formula & system & theory & remark & core-level C 1s binding-energy shift (relative to C bonded to 3 H and O in gaseous SiPh(OMe)3) [eV] \\
\hline
non-crystalline SiO$_{2}$ carrying 4.1 OH per nm² of surface & C atom (in a molecule with no bond to the surface; bonded to 3 H and O; one of 3 alike) of intact adsorbed SiPh(OMe)3, adsorbed at a surface density of 0.69 × 10¹⁴ per cm² & PBEsol ΔSCF on r2SCAN+rVV10 geometries & not checked against measurements; one small patch, and a learned potential made the glass; the surface is metastable, as it has a lower form & 0.03 \\